Calculated properties

gallium dangling bond back-bonded to three N atoms with an H atom added, near the interface of Al2SiO5 on GaN(0001), d = 0.8 Å into GaN, interface 1: Ga-polar GaN(0001)/Al2SiO5
functional: DFT-r2SCAN
remark: one site in one model; this method missed its lab check
Ga–H interatomic distance, q = 0: 1.528 Å
gallium–hydrogen harmonic stretching wavenumber, charge state 0: 2129 cm^-1
Ga-H stretch wavenumber with anharmonic correction, charge 0: 2085 cm^-1
harmonic Ga–D stretching frequency, charge state 0: 1516 cm^-1
anharmonic Ga-D stretch wavenumber at charge state 0: 1494 cm^-1